Computed values

According to r2SCAN+rVV10, CsRb2BN2 in Cmcm has a calculated Eg^dir of 1.82 eV. At the HSE06+D3 level, Ga2I3 in P21/c shows a calculated Eg^dir of 3.13 eV, a mass per unit volume of 4.79 g/cm³ and a decomposition energy (negative if stable) of -11 meV/atom. At the HSE06 hybrid DFT level, Mg2IrH7 in R-3m shows a calculated Eg^dir of 5.32 eV. At the HSE06 hybrid DFT level, InOBr in Pmmn shows a calculated Eg^dir of 3.51 eV. According to r2SCAN+rVV10, CoBrCl in Pmm2 has a calculated Eg^dir of 1.84 eV. At the HSE06+D3 level, Zn2ScO2N in P-3m1 shows a calculated Eg^dir of 2.02 eV and a mass per unit volume of 5.33 g/cm³. According to PBE0, ZnSnF6 in R-3 has a calculated Eg^dir of 7.11 eV, a calculated Eg (with SOC) of 7.10 eV and a mass per unit volume of 4.26 g/cm³. According to HSE06+D3, Tl2CuGaO3 in Cm has a calculated Eg^dir of 2.51 eV, a mass per unit volume of 8.41 g/cm³ and a decomposition energy (negative if stable) of 90 meV/atom. At the HSE06 hybrid DFT level, Cs3ScICl5 in C2/c shows a calculated Eg^dir of 4.49 eV. According to HSE06 hybrid DFT, ThZrIr2Sb2 in Pmn21 has a calculated Eg^dir of 1.62 eV. According to r2SCAN meta-GGA, V2Si2O9 in Pmn21 has a calculated Eg^dir of 3.84 eV. At the r2SCAN meta-GGA level, BaCaSiS4 in Pnma shows a calculated Eg^dir of 3.45 eV. According to HSE06 hybrid DFT, Cs2SiSe3 in C2/m has a calculated Eg^dir of 3.26 eV. At the HSE06 hybrid DFT level, Cu2IBr in P4/nmm shows a calculated Eg^dir of 2.32 eV. According to HSE06 hybrid DFT, Na2PdP2 in Cmcm has a calculated Eg^dir of 1.07 eV. At the HSE06 hybrid DFT level, HoOF in P-43m (remark: 4f levels left out) shows a calculated Eg^dir of 7.15 eV.